Within harmonic transition-state theory on optB88-vdW//rev-vdW-DF2, the reaction AlH3(N(CH3)3)* → AlH2(N(CH3)3)* + H* on Rh(111) precovered with 11.9 Al per nm² (1.01 nm² cell) (remark: the same calculation in rev-vdW-DF2 missed its lab check on clean surfaces' barriers; the barrier may be too high, as the path starts above the reactants' lowest state; the surface itself rearranges; the layer rearranges into a higher form than its reference, and a lower one may exist; the search may have missed a lower arrangement of the layer; may be too fast, as any rise to the separated fragments isn't counted) is found to have a log10 k_fwd (s⁻¹) at 200 °C of 4.8, a log10 k_fwd (s⁻¹) at 300 °C of 6.2, a log10 k_fwd (s⁻¹) at 400 °C of 7.3 and a log10 of the fraction of gas-phase collisions with the surface that lead to reaction at 300 °C of 0.0.

Within harmonic transition-state theory on r2SCAN+rVV10//rev-vdW-DF2, the elementary step N₂O* → N₂* + O* on CH₂CHCH₂-covered Ir(111) with 2.9 preadsorbed CH₂CHCH₂ per nm² (1.03 nm² cell) (remark: the same calculation in rev-vdW-DF2 missed its lab check on clean surfaces' barriers) is found to have a log10 k_fwd (s⁻¹) at 200 °C of 12.7, a log10 k_fwd (s⁻¹) at 300 °C of 12.8, a log10 k_fwd (s⁻¹) at 400 °C of 12.8, a log₁₀(k_−1/s⁻¹), reverse step, per site with θ = 1 for each reacting adsorbate, T = 300 °C of -5.8 and a log₁₀ of the reaction probability per gas-surface collision at 300 °C, without blocking by the layer of 0.0.

Within harmonic transition-state theory on r2SCAN+rVV10//rev-vdW-DF2, CH₃CH(CH₃)OH* → CH₃CH(CH₂)OH* + H* on Mo(110) precovered with 8.0 Cl/nm² (1.12 nm² cell) (remark: the same calculation in rev-vdW-DF2 missed its lab check on clean surfaces' barriers; the layer rearranges into a higher form than its reference, and a lower one may exist; the barrier may be too high, as the path starts above the reactants' lowest state; may be too fast, as any rise to the separated fragments isn't counted) is found to have a log10 k_fwd (s⁻¹) at 200 °C of -2.5, a log10 k_fwd (s⁻¹) at 300 °C of 0.1 and a log10 k_fwd (s⁻¹) at 400 °C of 1.9.

the reaction BH3* → BH2* + H* on Ru(10-15) precovered with 2.4 Me-amd per nm² (1.69 nm² cell, Me-amd: N,N'-dimethylacetamidinate) was studied in harmonic transition-state theory on r2SCAN+rVV10//rev-vdW-DF2 (remark: the same calculation in rev-vdW-DF2 missed its lab check on clean surfaces' barriers), where its log10 k_fwd (s⁻¹) at 200 °C equals 12.5, its log10 k_fwd (s⁻¹) at 300 °C equals 12.6, its log10 k_fwd (s⁻¹) at 400 °C equals 12.7 and its log₁₀(k_−1/s⁻¹), reverse step, per site with θ = 1 for each reacting adsorbate, T = 300 °C equals 8.0.